Calculated properties

Task: estimate the r2SCAN with HSE06 band edges + a polaron self-interaction correction result for K substituting for Mg (KMg) in MgAl₂O₄ spinel (remark: this method missed its lab check on levels).
Answer: E_ZPL (electron capture, initial charge 0) 4.73 eV, lattice relaxation energy for electron capture by the 0 charge state 1.34 eV, average phonon energy for electron capture in charge state 0 80 meV, lower bound on the Huang–Rhys factor S for electron capture in charge state 0 16.6, configuration-coordinate crossing-point barrier for electron capture by the 0 charge state 2.16 eV and emission linewidth at room temperature for electron capture by the 0 charge state 0.81 eV